formula & symmetry & theory & remark & result & expt. \\
\hline
TiB (titanium monoboride) & I4₁/amd & HISS & - & computed electronic band gap 0.0 eV & TiB (Pnma): band gap = 0 eV (a metal, no gap) \\
rubidium vanadium fluoride (Rb₂VF₄) & I4/mmm & DFT-LDA & doubtful: it includes the strain energy of another functional's geometry & E_form -2.8 eV per atom & - \\
ordered YSe₀.₅S₀.₅ & R3m & HSE06 hybrid DFT & - & computed electronic band gap 0.0 eV & - \\
ordered RbAgSe₀.₅Te₀.₅ & P6̄m2 & HSE06 hybrid DFT & - & computed electronic band gap 0.7 eV & - \\
Ti-V compound TiV₂ & Cmmm & r2SCAN meta-GGA & without LO-TO splitting & highest-frequency Γ mode without LO–TO splitting 280 cm^-1 & - \\
tin platinum sulfide (SnPtS₄) & Imma & PET-MAD-S 1.6 (machine-learned potential) & - & isotropic shear modulus μ (Hill approximation) 29.28 GPa; aggregate Young's modulus Y (VRH) 72.81 GPa; Poisson's ratio (Hill) 0.243; polycrystalline P-wave velocity 3.975 km s⁻¹; aggregate shear-wave velocity V_S 2.316 km s⁻¹; Debye temperature from elastic constants 271.3 K & - \\
Hf-Rh-Pt-Ga compound HfRhPtGa & I4̄m2 & r2SCAN meta-GGA & - & E_form -1.0 eV per atom & - \\
Ni4CuAgAl2 & Cmmm & DFT (PBEsol) & - & E_form -0.3 eV per atom & - \\